Simulation summary

hafnium tin telluride HfSnTe2 (#99) | r²SCAN (remark: doubtful: it includes the strain energy of another functional's geometry) | ΔE_mix vs. P4/nmm HfTe and P4/nmm SnTe: 235.3 meV per atom